Simulation summary

HoRh(110)/Cu2CdSiTe4(110) | r2SCAN+rVV10 | minimum interfacial distance: 2.46 Å | interfacial dipole energy: -1.09 eV
P63/mmc AuSn(10-10) on I-42m Cu2HgGeS4(001) | r2SCAN+rVV10 | minimum interfacial distance: 2.62 Å | interfacial dipole energy: -0.04 eV